DFT results

According to r2SCAN with HSE06 band edges, Li_C in C (carbon) (Fd-3m, #227) has a number of unpaired spins in charge state +1 of 2, a number of unpaired spins in charge state 0 of 1, a number of unpaired spins in charge state -2 of 1 and a number of unpaired spins in charge state -3 of 0.00.

At the r2SCAN meta-GGA level, La2InSi2(100) surface (Pbam, #55) (terminated by half a layer of La over Si) shows a surface energy of 0.88 J m⁻².

At the r2SCAN meta-GGA level, NaTmS2(10-11) surface (R-3m, #166) (terminated by half a layer of Na over S) shows a surface energy of 0.79 J m⁻².

At the r2SCAN+U level, the (100) surface of TiV2O4 (Fd-3m) (ending in half a plane of V2O4 over Ti) shows a surface energy of 1.78 J m⁻².

According to r2SCAN meta-GGA, Sc6SiS5(10-1) surface (C2/m, #12) (terminated by Sc6SiS5 over Sc6SiS5) has a work function φ of 2.99 eV.

According to r2SCAN with HSE06 band edges, V_La in LaSiP3 (P21/c, #14) (Δμ at the growth limit of lowest defect ΔHf) has a formation energy (EF = Eg/2) of 3.27 eV.

According to r2SCAN meta-GGA, ThPd2Ge2 (I4/mmm) has a closest Ge–Ge contact distance of 2.46 Å, a nearest-neighbour bond length d(Pd–Ge) of 2.52 Å and a nearest-neighbour bond length d(Th–Ge) of 3.29 Å.

According to r2SCAN+U, MnCrF4(001) surface (P21/c, #14) (terminated by F over F and MnCr) has a Δz of surface F (positive away from the slab center) of -0.16 Å.